Computed values

crystal & symmetry & case & theory & remark & formation energy E_f [eV] \\
\hline
Rh2Mo & Cmcm & neutral vacant Rh site (next to 4 Mo and 8 Rh), 36-atom simulation cell, Rh-rich chemical potentials & OFR2 & doubtful: it includes the strain energy of another functional's geometry & 2.53 \\
Al6Ga2Sr & P4/mmm & neutral vacant Ga site, 36-atom supercell, referenced to the pure elements & r2SCAN & doubtful & 0.78 \\
Y2CsF7 & Cmmm & neutral vacant F site (site 3 of 3), 40-atom supercell, referenced to the pure elements & SevenNet-l3i5 (machine-learned potential) & - & 4.40 \\
MoBe12 & I4/mmm & neutral vacant Mo site, 52-atom simulation cell, Mo-rich chemical potentials & OFR2 & doubtful: it includes the strain energy of another functional's geometry & 3.32 \\
Ge6SSeTe4 & Pm & neutral Ge vacancy (next to 2 S, 2 Se and 2 Te), 24-atom cell, from the pure elements & r2SCAN & - & 0.00 \\
NiMnCl6 & P-31m & neutral Cl self-interstitial, 24-atom supercell, referenced to the pure elements & r2SCAN+rVV10 & - & 0.99 \\
Ni4Pd3IrSi8 & Cm & neutral vacant Pd site (next to 2 Ni, 2 Pd and 6 Si), 32-atom supercell, referenced to the pure elements & r2SCAN+rVV10 & doubtful: it includes the strain energy of another functional's geometry & 2.21 \\
CuNiCaSi2 & I-4m2 & neutral N interstitial defect, 25-atom supercell, referenced to the pure elements & SevenNet-0 (machine-learned potential) & - & -0.37 \\
Sn2Ge3SeTe4 & Cm & neutral antisite Te on the Ge sublattice (site 2 of 3), 30-atom supercell, referenced to the pure elements & rev-vdW-DF2 & doubtful: it includes the strain energy of another functional's geometry & 1.36 \\
AlAuHf & P-6m2 & neutral antisite Au on the Hf sublattice, 36-atom supercell, referenced to the pure elements & HSE06 & doubtful: it includes the strain energy of another functional's geometry & 1.48 \\
AlGaCuTa & Pmmm & neutral antisite Cu on the Ta sublattice, 32-atom supercell, referenced to the pure elements & PBEsol & - & 1.16 \\
IrB3 & P-6m2 & neutral vacant B site (6-fold site), 72-atom simulation cell, Ir-rich chemical potentials & PET-OMat-S (machine-learned potential) & - & 0.81 \\
Al7Cu2Y2Ca & C2/m & neutral C interstitial defect, 36-atom supercell, referenced to the pure elements & SG4 & doubtful: it includes the strain energy of another functional's geometry & 1.60 \\
Al3AgNi & R3m & neutral vacant Ni site, 35-atom supercell, referenced to the pure elements & PBEsol & - & 0.88 \\
NiMnCaP2 & I-4m2 & neutral vacant Mn site, 25-atom supercell, referenced to the pure elements & r2SCAN & doubtful: it relaxed to a cell whose proportions differ from the given one's by over 8% & 0.63 \\
AuLi7N2 & Cmmm & neutral vacant Li site (12-fold site), 40-atom supercell, referenced to the pure elements & SevenNet-0 (machine-learned potential) & - & 2.10 \\
ZnAl2SeTe3 & P1 & neutral Se-on-Al antisite (site 1 of 2), 35-atom cell, from the pure elements & PET-OMat-S (machine-learned potential) & - & 2.80 \\
YAsTe & P4/nmm & neutral vacant Te site, 48-atom supercell, referenced to the pure elements & SevenNet-l3i5 (machine-learned potential) & - & 1.28 \\
Al8Fe4Ca & C2/m & neutral vacant Al site (14-fold site), 26-atom supercell, referenced to the pure elements & r2SCAN & doubtful: it includes the strain energy of another functional's geometry & 2.29 \\
Ga3In5As8 & P3m1 & neutral antisite Ga on the In sublattice (site 3 of 3), 32-atom supercell, referenced to the pure elements & PBEsol & - & -0.18 \\
SnCa2GeSe4 & P2/m & neutral vacant Ge site, 32-atom supercell, referenced to the pure elements & r2SCAN & - & 0.80 \\
Au3Rb2Fr & P4/mmm & neutral vacant Au site (next to 6 Au, 4 Fr and 4 Rb), 24-atom supercell, referenced to the pure elements & HSE06 & doubtful: it includes the strain energy of another functional's geometry & 0.25 \\
ZnMg3O4 & Imm2 & neutral vacant O site (site 1 of 3), 32-atom supercell, referenced to the pure elements & PBEsol & - & 5.02 \\
Pb2Sn2Se3Te & Pmmm & neutral Te vacancy, 32-atom cell, from the pure elements & r2SCAN+SOC & doubtful: it includes the strain energy of another functional's geometry & 1.99 \\
Ba2SiSSe3 & P2_1/m & neutral vacant Ba site (11-fold site), 28-atom supercell, referenced to the pure elements & r2SCAN & - & 7.36 \\
PdLi2Sb & F-43m & neutral vacant Li site (next to 4 Li and 4 Sb), 32-atom supercell, referenced to the pure elements & vdW-DF3-opt1 & doubtful: it includes the strain energy of another functional's geometry & 0.99 \\
LaIn2BiSe4 & P2/m & neutral In vacancy (site 2 of 2), 32-atom cell, from the pure elements & LDA & doubtful: it includes the strain energy of another functional's geometry & 0.81 \\
Nb11Hf & C2/m & neutral vacant Nb site (site 5 of 5), 36-atom simulation cell, Nb-rich chemical potentials & r2SCAN & - & 2.79 \\
Sn2InNi8 & Immm & neutral vacant Ni site (11-fold site), 33-atom supercell, referenced to the pure elements & LDA & doubtful: it includes the strain energy of another functional's geometry & 1.03 \\
Sc5AsSe4 & Immm & neutral vacant Se site (site 1 of 2), 30-atom supercell, referenced to the pure elements & BEEF-vdW & doubtful: it includes the strain energy of another functional's geometry & 3.57 \\
AlFe2Hf & P4/mmm & neutral vacant Hf site, 32-atom supercell, referenced to the pure elements & r2SCAN & doubtful: two programs disagree under PBEsol & 2.13 \\
MoWS4 & P-6m2 & neutral antisite S on the W sublattice, 24-atom supercell, referenced to the pure elements & MACE-MPA-0+D3(BJ) (machine-learned potential) & - & 4.94 \\